Sn3S [Pmm2], (010)-oriented surface by DFT-r2SCAN → adsorption energy of whole H2O in r2SCAN -0.29 eV
ZnCu3Li2 [R-3m] by DFT-r2SCAN → theoretical band gap 0.00 eV